Simulation summary

Calculations on a vanadium substitutional on Nb in NbSnS₄ (P3m1) (1 in 4) with SevenNet-0 (machine-learned potential) (remark: doubtful: it includes the strain energy of another functional's geometry) yield a substitution energy of 0.48 eV.

Calculations on Ge(Sb) in trigonal cesium antimony bromide (P3̄m1) (1 in 4) with PBE yield a substitution energy of 0.70 eV.

With MACE-MPA-0 (machine-learned potential), we obtain for Ta(Ti) in TiNbB₂ (Amm2) (1 in 7) a substitution energy of 0.08 eV.

With PBE, we obtain for N(C) (site 3 of 6) in TaSiC₂ (P3m1) (1 in 18) (remark: doubtful: it includes the strain energy of another functional's geometry) a substitution energy of -1.77 eV.

With PET-OMat-S (machine-learned potential), we obtain for Mn(Ti) in ordered Zr₀.₅Ti₀.₅H (Pmmm) (1 in 8) a substitution energy of 1.03 eV.

Calculations on Cd(Cu) in cuprite (cuprous oxide) (1 in 16) with PBEsol yield a substitution energy of 0.39 eV.

With vdW-DF-C09, we obtain for Ge(Al) in In₂AlN₃ (P3m1) (1 in 4) (remark: doubtful: it includes the strain energy of another functional's geometry) a substitution energy of 3.01 eV.

With PBE+D3(BJ), we obtain for O(N) (site 2 of 2) in beta-germanium nitride (1 in 16) (remark: doubtful: it includes the strain energy of another functional's geometry) a substitution energy of -0.46 eV.

Calculations on Au substituting for Pd in PtPdSi (F-43m) (1 in 8) with r2SCAN (remark: doubtful) yield a substitution energy of 1.37 eV.

With PBEsol, we obtain for Hg(Al) in ordered Al₀.₂₅In₀.₇₅P (P4̄3m) (1 in 4) (remark: doubtful) a substitution energy of 1.98 eV.

Calculations on Zn(Li) (next to 4 Li, 1 Na and 3 Sc) in NaLi₆Sc (R3̄m) (1 in 24) with PBEsol yield a substitution energy of -0.82 eV.

With PBEsol, we obtain for Ga substituting for Al (site 2 of 4) in Al8As7Sb (C2) (1 in 16) a substitution energy of 0.20 eV.

Calculations on Cd(Ga) (site 2 of 3) in Ga₄AlB₃N₈ (Pmm2) (1 in 8) with PBEsol (remark: doubtful: it includes the strain energy of another functional's geometry) yield a substitution energy of 3.95 eV.

Calculations on Hf(Ta) in ordered KTa₀.₅Nb₀.₅O₃ (Pmm2) (1 in 4) with PBE (remark: doubtful) yield a substitution energy of 0.38 eV.

With PBEsol, we obtain for La substituting for Sc in double perovskite Ba2ScNbO6 (Fm-3m) (1 in 4) a substitution energy of 2.28 eV.

With PBE, we obtain for Sn(Ta) in HfTaNb₂C₄ (P4/mmm) (1 in 4) (remark: doubtful: it includes the strain energy of another functional's geometry) a substitution energy of 5.39 eV.